DFT results

crystal & system & theory & remark & core-level Ga 2p binding-energy shift (relative to its element's mean in the defect-free film) [eV] \\
\hline
amorphous Ga-Zn-O with Ga:Zn = 1:1 & Ga atom (with a share of the trapped electrons; neighbours O at 1.86, 1.87 and 1.89 Å; H at 1.53 Å; nearest metal Zn at 2.90 Å; 1.53 Å from the defect) at an O vacancy with one H 3.9 Å away (charge -1; as H on metal; the missing O was bonded to 3 Ga; the metals nearest to the vacant site are Ga at 1.3 Å, Ga at 1.5 Å, Zn at 1.8 Å, Zn at 3.2 Å and Zn at 3.3 Å) & r²SCAN ΔSCF & not checked against measurements; a learned potential made the glass; metals trap two of the electrons; without the cell's charged background, about 0.2 eV higher per unit of positive charge & -0.33 \\